DFT results

At the DFT-r2SCAN level, La2MgGa4Al3 (space group P-4m2, no. 115) shows an ε′(633 nm) of 2.3 and a dielectric loss factor ε″ at 633 nm wavelength of 30.